Simulation summary

Task: estimate the HSE06+D3 result for BaYAgTe3 (Cmcm).
Answer: net magnetic moment μ 0.00 μB per atom

Q: What does HSE06 give for SnSr3S4 (Cmmm)?
A: The calculated Eg is 2.70 eV.

Q: What does diffusion Monte Carlo on cohesion (with LDA's fixed nodes) give for Ba5Sb3H (I4/mcm)?
A: The DMC atomization energy per atom is 3.31 eV atom⁻¹.

Q: What does AFQMC on cohesion (with the RPA's size correction) give for Sr2HgP2 (I4/mmm)?
A: The AFQMC cohesive energy is 3.093 eV atom⁻¹ and the proportion of the cohesion energy arising from correlation effects is 44 %.